crystal  case  functional  remark  initial-state O 1s XPS shift (std. dev. over atoms) [eV]  minimum initial-state O 1s binding energy shift relative to the mean [eV]  max. initial-state O 1s BE shift (vs. the mean of these O atoms) [eV]
amorphous InGaZnO4 of low density (5.53 g/cm³)  96 O atoms, defect-free, quenched sample 5  DFT-r2SCAN  not checked against measurements; a learned potential made the glass  0.41  -0.94  0.98